Computed values

amorphous GaZnO_x (Ga/Zn = 1/1), O atom (neighbours Ga at 1.90 Å (which has 3 O), Zn at 1.96 Å (4 O), Zn at 1.97 Å (4 O), Zn at 2.13 Å (3 O); 2.84 Å from the defect) at an O vacancy holding one H (charge 0; as H on metal; the missing O was bonded to 2 Ga and 2 Zn; nearest metals Ga at 1.6 Å, Ga at 1.7 Å, Zn at 2.1 Å, Zn at 2.4 Å and Zn at 2.9 Å)
functional: r2SCAN meta-GGA
remark: not checked against measurements; a learned potential made the glass; this form is never the stable one in HSE06
¹⁷O isotropic hfcc: -111 MHz
smallest-magnitude principal value of the ¹⁷O hyperfine tensor: -97.0 MHz
intermediate-magnitude principal value of the ¹⁷O hyperfine tensor: -97.0 MHz
¹⁷O HFC tensor principal value of greatest magnitude: -139 MHz

c-CH2CH2CH2CH2CH2CH/Rh(211)
functional: rev-vdW-DF2
remark: this method missed its lab check
E_f (vs. CH4(g), H2(g)): 3.41 eV

asymmetric 38.8° grain boundary (-8 -11 10)/(16 -5 -2) (Σ95) in fcc Ir
functional: RPBE
remark: not checked against measurements
GBE: 1.76 J/m²

Lu-doped m-ZrO2 (P21/c), 18.8 cat% Lu, with 4.69% compensating O vacancies, zero stress, one Zr26Lu6O61 special quasirandom structure (SQS)
functional: DFT-LDA
remark: not checked against measurements; the monoclinic phase is strongly distorted
min(a_pc, b_pc, c_pc): 5.141 Å
intermediate pseudocubic lattice constant: 5.143 Å
longest pseudocubic lattice parameter: 5.269 Å

RuAl (ruthenium monoaluminide) (Pm-3m, cubic), S trapped at a vacancy of Al
functional: RPBE on rescaled r²SCAN geometries
remark: not checked against measurements; the lone vacancy reconstructs, with one Ru atom moved from its own site to a site of Al
base-10 logarithm of the number of vacancies per host atom needed to bind half of the sulfur atoms at 100 °C: -64.9
base-10 logarithm of the number of vacancies per host atom needed to bind half of the sulfur atoms at 400 °C: -35.9
base-10 logarithm of the number of vacancies per host atom needed to bind half of the sulfur atoms at 800 °C: -22.5

Yb-doped wurtzite GaN with Yb on 33.3% of cation sites, zero stress, single Ga32Yb16N48 SQS, monodomain state
functional: HSE06 hybrid DFT
remark: the same calculation in r2SCAN+rVV10 missed its lab check
piezoelectric strain constant d33: 14.5 pm/V
piezoelectric strain constant d31: -5.9 pm/V
piezoelectric strain constant d15: -4.0 pm/V
substrate-clamped piezoelectric response d33,f along c: 8.14 pm/V

interstitial H near the interface of amorphous Al2O3 on amorphous In3GaZn2O8, 0.2 Å into the amorphous Al2O3 from interface 2, bonded to 1 O at charge +1, bonded to 1 Ga at charge -1
functional: HISS
remark: one site in one model; one charge is only metastable; the H stays a proton, with its electrons on the stack's own atoms; the same calculation in HSE06 missed its lab check
thermodynamic charge-state transition energy (+1/0) measured from the valence band top of amorphous In3GaZn2O8: 5.38 eV

ruthenium film strained to the in-plane lattice constant of bare MgO(100), 3-monolayer film
functional: r²SCAN+rVV10
work function Φ: 4.44 eV
d_min(first layer–O_sub): 2.15 Å
Bader atomic charge averaged over the first layer: -0.19 e
absolute Hirshfeld spin moment per atom of the top layer: 1.27 Bohr magnetons
surface-layer d-band centre with respect to the Fermi level: -1.24 eV